| formula | symmetry | theory | magnetic moment [μB/atom] |
|---|---|---|---|
| MnPtAs | P42/mmc | DFT-r2SCAN | 1.55 |